Simulation summary

At the transition-state theory on optB88-vdW//r²SCAN+rVV10 level, the reaction N-H* + MoCl5 → N-MoCl4* + HCl at a full inhibitor layer of pivalic acid (bound by tBuCOOH + NH2* → C5H9O2* + NH3; 3.4 per nm²), less one molecule per cell, on NH$_{2}$/NH-terminated amorphous Si$_{3}$N$_{4}$ (4.3 NH$_{2}$/nm², 4.3 NH/nm²) (1.16 nm² periodic slab, gas held at 10 Pa) (remark: not checked against measurements; from a constrained structure, not a true saddle; its edge-sharing tetrahedra may be unusually reactive; one patch of a glass that a learned potential made; the slab has a lower form; the true top may be higher; with estimated vibrations) shows a log10 of the net rate per site in s⁻¹ at 250 °C, ignoring competing reactions of 3.5, a log10 of the net rate per site in s⁻¹ at 400 °C, ignoring competing reactions of 3.1 and a log10 of the net rate per site in s⁻¹ at 550 °C, ignoring competing reactions of 2.7.
At the transition-state theory on optB88-vdW//r²SCAN+rVV10 level, the reaction [C2H3O2]* + Ru(dmbd)(CO)3 → [C2H3O2]Ru(dmbd)(CO)2* + CO (Ru(dmbd)(CO)3 = tricarbonyl(2,3-dimethylbutadiene)ruthenium) at a full inhibitor layer of acetic acid (bound by AcOH + OH* → C2H3O2* + H2O; 0.7 per nm²) on SiOCH, modeled as methylated amorphous SiO$_{2}$ with 2.8 Si-CH$_{3}$ and 1.4 OH per nm² (1.45 nm² periodic slab, gas held at 10 Pa) (remark: not checked against measurements; from a constrained structure, not a true saddle; one patch of a glass that a learned potential made; the slab may have a lower form; with estimated vibrations) shows a log10 of the net rate per site in s⁻¹ at 150 °C, ignoring competing reactions of -15.5, a log10 of the net rate per site in s⁻¹ at 250 °C, ignoring competing reactions of -13.0 and a log10 of the net rate per site in s⁻¹ at 350 °C, ignoring competing reactions of -11.4.
According to transition-state theory on HSE06-D3(BJ)//r²SCAN+rVV10, the reaction Hf(NMe2)4 → HfC8H24N4(H)* (in which the surface's O-H bond parts, with what it took from the surface in brackets; Hf(NMe2)4 = tetrakis(dimethylamido)hafnium) at a full inhibitor layer of methanesulfonic acid (bound by MeSO3H + OH* → CH3SO3* + H2O; 4.2 per nm²), less one molecule per cell, on a-HfO$_{2}$ with an OH site density of 6.7 sites/nm² (1.19 nm² periodic slab, gas held at 10 Pa) (remark: not checked against measurements; one patch of a glass that a learned potential made; the product can fall back, so it assumes a further step that takes 1 s; the reference layer relaxed to a lower form; with estimated vibrations) has a log10 of the net rate per site in s⁻¹ at 150 °C, ignoring competing reactions of -8.5, a log10 of the net rate per site in s⁻¹ at 250 °C, ignoring competing reactions of -10.8 and a log10 of the net rate per site in s⁻¹ at 350 °C, ignoring competing reactions of -12.4.
According to transition-state theory on rev-vdW-DF2//r²SCAN+rVV10, the reaction MoCl5 → MoCl4* + Cl* at a full inhibitor layer of ethanol (bound by EtOH + OH* → C2H5O* + H2O; 5.4 per nm²), less one molecule per cell, on amorphous Al2O3 with 7.2 OH per nm² (1.11 nm² cell, gas at 10 Pa) (remark: not checked against measurements; a surface atom is drawn up, over an unknown barrier; from a constrained structure, not a true saddle; one patch of a glass that a learned potential made; the product can fall back, so it assumes a further step that takes 1 s; the slab has a lower form; the true top may be higher; with estimated vibrations) has a log10 of the net rate per site in s⁻¹ at 250 °C, ignoring competing reactions of -15.9, a log10 of the net rate per site in s⁻¹ at 400 °C, ignoring competing reactions of -15.2 and a log10 of the net rate per site in s⁻¹ at 550 °C, ignoring competing reactions of -15.0.
At the transition-state theory on rev-vdW-DF2//r²SCAN+rVV10 level, the reaction Ru(acac)2(CO)2 → Ru(acac)(CO)2* + acac* (with further changes of bonds; Ru(acac)2(CO)2 = bis(acetylacetonato)dicarbonylruthenium) on bare C54-TiSi2(001) (1.57 nm² cell, gas at 10 Pa) (remark: this method missed its lab check on sticking probabilities; a higher saddle may lie on the way; a lower, reacted state exists; crowded by its periodic images; includes a rearrangement of the surface; its electronic state is in doubt; other bonds change too; the adsorbed molecule has a nearly broken bond; the product can fall back, so it assumes a further step that takes 1 s; the slab has a lower form) shows a log10 of the net rate per site in s⁻¹ at 150 °C, ignoring competing reactions of -0.7, a log10 of the net rate per site in s⁻¹ at 250 °C, ignoring competing reactions of -0.4, a log10 of the net rate per site in s⁻¹ at 350 °C, ignoring competing reactions of -0.2 and a log10 of the net rate per site in s⁻¹ at 450 °C, ignoring competing reactions of -0.1.
At the transition-state theory on rev-vdW-DF2//r²SCAN+rVV10 level, the reaction Mo(PhEt)2 → C16H19Mo* + H* (by C-H scission; Mo(PhEt)2 = bis(ethylbenzene)molybdenum) at a full inhibitor layer of butanal (bound by butanal → C4H7O* + ½ H2; 5.9 per nm²) on clean molybdenum (110) surface (1.54 nm² periodic slab, gas held at 10 Pa) (remark: not checked against measurements; an unconfirmed saddle; assumes that the H is carried off; with estimated vibrations) shows a log10 of the net rate per site in s⁻¹ at 150 °C, ignoring competing reactions of -30.0, a log10 of the net rate per site in s⁻¹ at 250 °C, ignoring competing reactions of -24.7 and a log10 of the net rate per site in s⁻¹ at 350 °C, ignoring competing reactions of -21.1.
At the transition-state theory on HSE06-D3(BJ)//r²SCAN+rVV10 level, the reaction Ru(tmm)(CO)3 → Ru(tmm)(CO)2* + CO (Ru(tmm)(CO)3 = tricarbonyl(trimethylenemethane)ruthenium) at a full inhibitor layer of aniline (bound by aniline + OH* → C6H6N* + H2O; 3.9 per nm²), less one molecule per cell, on amorphous Ta2O5 with 4.7 OH per nm² (1.27 nm² cell, gas at 10 Pa) (remark: not checked against measurements; one patch of a glass that a learned potential made; the slab has a lower form; with estimated vibrations) shows a log10 of the net rate per site in s⁻¹ at 150 °C, ignoring competing reactions of -18.2, a log10 of the net rate per site in s⁻¹ at 250 °C, ignoring competing reactions of -14.9 and a log10 of the net rate per site in s⁻¹ at 350 °C, ignoring competing reactions of -12.6.
According to transition-state theory on rev-vdW-DF2//r²SCAN+rVV10, the reaction OH* + AcOH → OAc* + H2O (AcOH = acetic acid) on hydroxylated m-ZrO$_{2}$($\bar{1}$11) slab carrying 4.5 bridging OH per nm² (1.33 nm² periodic slab, gas held at 10 Pa) (remark: this method missed its lab check on sticking probabilities; an upper limit; includes a rearrangement of the surface; no saddle was found; the product isn't quite the equation's) has a log10 of the net rate per site in s⁻¹ at 150 °C, ignoring competing reactions of 4.5, a log10 of the net rate per site in s⁻¹ at 250 °C, ignoring competing reactions of 4.5, a log10 of the net rate per site in s⁻¹ at 350 °C, ignoring competing reactions of 4.4 and a log10 of the net rate per site in s⁻¹ at 450 °C, ignoring competing reactions of 4.4.
At the transition-state theory on optB88-vdW//r²SCAN+rVV10 level, the reaction [C4H7O2]* + Ru(EtCp)2 → EtCp* + [C4H7O2]Ru(EtCp)* (Ru(EtCp)2 = bis(ethylcyclopentadienyl)ruthenium) at a full inhibitor layer of butanoic acid (bound by nPrCOOH → C4H7O2* + ½ H2; 6.3 per nm²) on clean ruthenium (0001) surface (1.57 nm² periodic slab, gas held at 10 Pa) (remark: not checked against measurements; a structure isn't fully relaxed; a surface atom is drawn up, over an unknown barrier; from a constrained structure, not a true saddle; its electronic state is in doubt; the final products' energy is unknown; with estimated vibrations) shows a log10 of the net rate per site in s⁻¹ at 150 °C, ignoring competing reactions of -123.8, a log10 of the net rate per site in s⁻¹ at 250 °C, ignoring competing reactions of -100.5 and a log10 of the net rate per site in s⁻¹ at 350 °C, ignoring competing reactions of -84.5.
At the transition-state theory on optB88-vdW//r²SCAN+rVV10 level, the reaction WCl5 → WCl5* (between the inhibitors) at a full inhibitor layer of bis(dimethylamino)dimethylsilane (bound by SiMe2(NMe2)2 → SiC4H12N* + C2H6N*; 1.3 per nm²) on clean tungsten (110) surface (1.48 nm² periodic slab, gas held at 10 Pa) (remark: not checked against measurements; from a constrained structure, not a true saddle; the adsorbed precursor is ionized, so this holds only at about one per cell; the top may be a constrained point on the way into the layer; with estimated vibrations) shows a log10 of the net rate per site in s⁻¹ at 250 °C, ignoring competing reactions of 4.1, a log10 of the net rate per site in s⁻¹ at 400 °C, ignoring competing reactions of 4.0 and a log10 of the net rate per site in s⁻¹ at 550 °C, ignoring competing reactions of 3.9.
According to transition-state theory on optB88-vdW//r²SCAN+rVV10, the reaction [C2H3O2]* + AlMe2(OiPr) → Me* + [C2H3O2]AlMe(OiPr)* (AlMe2(OiPr) = isopropoxodimethylaluminium) at a full inhibitor layer of acetic acid (bound by AcOH → C2H3O2* + ½ H2; 6.7 per nm²), less one molecule per cell, on clean copper (111) surface (1.48 nm² periodic slab, gas held at 10 Pa) (remark: not checked against measurements; the product can fall back, so it assumes a further step that takes 1 s; with estimated vibrations) has a log10 of the net rate per site in s⁻¹ at 150 °C, ignoring competing reactions of 4.3, a log10 of the net rate per site in s⁻¹ at 250 °C, ignoring competing reactions of 3.9 and a log10 of the net rate per site in s⁻¹ at 350 °C, ignoring competing reactions of 2.2.
According to transition-state theory on HSE06-D3(BJ)//r²SCAN+rVV10, the reaction O-H* + MoO2Cl2 → O-MoO2Cl* + HCl at a full inhibitor layer of acetylacetone (enol) (bound by Hacac + OH* → C5H7O2* + H2O; 2.0 per nm²), less one molecule per cell, on amorphous TiO2 with 4.1 OH per nm² (1.46 nm² cell, gas at 10 Pa) (remark: not checked against measurements; from a constrained structure, not a true saddle; one patch of a glass that a learned potential made; with estimated vibrations) has a log10 of the net rate per site in s⁻¹ at 250 °C, ignoring competing reactions of 4.2, a log10 of the net rate per site in s⁻¹ at 400 °C, ignoring competing reactions of 3.9 and a log10 of the net rate per site in s⁻¹ at 550 °C, ignoring competing reactions of 3.3.
According to transition-state theory on r²SCAN+rVV10, the reaction Ru(EtCp)(dmpd) → Ru(EtCp)* + dmpd* (Ru(EtCp)(dmpd) = (2,4-dimethylpentadienyl)(ethylcyclopentadienyl)ruthenium) at a full inhibitor layer of pyridine (bound by pyridine → C5H4N* + ½ H2; 4.5 per nm²), less one molecule per cell, on bare TiN(100) surface (1.78 nm² periodic slab, gas held at 10 Pa) (remark: not checked against measurements; a structure isn't fully relaxed; from a constrained structure, not a true saddle; its electronic state is in doubt; the final products' energy is unknown; with estimated vibrations) has a log10 of the net rate per site in s⁻¹ at 150 °C, ignoring competing reactions of -79.7, a log10 of the net rate per site in s⁻¹ at 250 °C, ignoring competing reactions of -64.7 and a log10 of the net rate per site in s⁻¹ at 350 °C, ignoring competing reactions of -54.6.
At the transition-state theory on optB88-vdW//r²SCAN+rVV10 level, the reaction [C5H7O2]* + Hf(NMe2)4 → NMe2* + [C5H7O2]Hf(NMe2)3* (Hf(NMe2)4 = tetrakis(dimethylamido)hafnium) at a full inhibitor layer of acetylacetone (enol) (bound by Hacac → C5H7O2* + ½ H2; 2.7 per nm²), less one molecule per cell, on clean cobalt (0001) surface (1.47 nm² periodic slab, gas held at 10 Pa) (remark: not checked against measurements; from a constrained structure, not a true saddle; the product can fall back, so it assumes a further step that takes 1 s; with estimated vibrations) shows a log10 of the net rate per site in s⁻¹ at 150 °C, ignoring competing reactions of -7.3, a log10 of the net rate per site in s⁻¹ at 250 °C, ignoring competing reactions of -9.5 and a log10 of the net rate per site in s⁻¹ at 350 °C, ignoring competing reactions of -10.9.